Calculated properties

* V5Ru2Rh in I4/mmm: DFT (r2SCAN) local magnetic moment on Ru -0.29 μB, local magnetic moment on Rh 0.30 μB